{"compound": "CuLa3S7Si", "space_group": "P6_3, hexagonal", "method": "HSE06, on the structure from r2SCANh, of the electrons alone, at long wavelengths", "index of refraction calculated with HSE06": 2.472, "HSE06 birefringence": 0.047}
{"compound": "Ca2IN", "space_group": "P6_3/mmc, hexagonal", "method": "HSE06, on the structure from r2SCAN, of the electrons alone, at long wavelengths", "index of refraction calculated with HSE06": 2.230, "HSE06 birefringence": 0.019}
{"compound": "S4Tl3V", "space_group": "I-43m, cubic", "method": "HSE06, on the structure from r2SCAN+rVV10, of the electrons alone, at long wavelengths", "index of refraction calculated with HSE06": 2.670, "HSE06 birefringence": 0.000}
{"compound": "SrGa2Se4", "space_group": "Cccm", "method": "HSE06, on the structure from HSEsol, of the electrons alone, at long wavelengths", "index of refraction calculated with HSE06": 2.380, "HSE06 birefringence": 0.284}
{"compound": "T2-MgAl2C2", "space_group": "P-3m1", "method": "HSE06, on the structure from HSE06, of the electrons alone", "index of refraction calculated with HSE06": 2.668, "HSE06 birefringence": 0.174}
{"compound": "defect chalcopyrite HgGa2S4", "space_group": "I-4", "experiment": "refractive index = 2.5549 (at 600.9 nm, along c, 298 K), size of the birefringence = 0.06 (defect chalcopyrite, approximate)", "method": "HSE06, on the structure from r2SCAN+rVV10, of the electrons alone, at long wavelengths", "index of refraction calculated with HSE06": 2.407, "HSE06 birefringence": 0.053}
{"compound": "ClCsSrTe", "space_group": "P4/nmm, tetragonal", "method": "HSE06, on the structure from r2SCAN+rVV10, of the electrons alone, at long wavelengths", "index of refraction calculated with HSE06": 1.926, "HSE06 birefringence": 0.106}
{"compound": "AlLiO2", "space_group": "I-42d, tetragonal", "experiment": "AlLiO2 (orthorhombic, Pna21): refractive index = 1.604 (at 589 nm, least principal value)", "method": "HSE06, on the structure from HSE06, of the electrons alone", "index of refraction calculated with HSE06": 1.619, "HSE06 birefringence": 0.017}